{"formula": "RbCrP2Se3S4", "sg": "C2", "xc": "r2SCAN+rVV10", "nearest neighbours (P–S) [Å]": 2.02, "nearest neighbours (P–Se) [Å]": 2.17, "nearest neighbours (Cr–S) [Å]": 2.41, "nearest neighbours (Rb–S) [Å]": 3.45}